- wurtzite InP (P63mc), -2.4% biaxial strain in the (10-10) plane: Vashishta (force field) energy difference ΔE with respect to the unstrained lattice 10.15 meV atom⁻¹, average in-plane normal stress (+ tensile, − compressive) -2.553 GPa
- NaO5PZr (C2/c), +3.6% (001) biaxial strain: DFT (r2SCAN) theoretical Eg^dir 4.630 eV
- Be3CdSe2Te2 (R3m): MACE-MPA-0 (machine-learned potential) V/N 23.2 Å^3/atom
- AlCuPt2 (P2/m), ε_[001] = -2%, uniaxial: EAM (force field) (remark: doubtful: it relaxed to a cell whose proportions differ from the given one's by over 8%) V/N 14.0 Å^3/atom